Calculated properties

[r2SCAN+rVV10] MnP2Se2 [P-3m1] (remark: doubtful: it relaxed to a cell whose proportions differ from the given one's by over 8%): volume = 21.4 Å³/atom
[MACE-MPA-0 (machine-learned potential)] Mg2SnSiN4 [I-4], +1% uniaxial strain along [001]: volume = 12.6 Å³/atom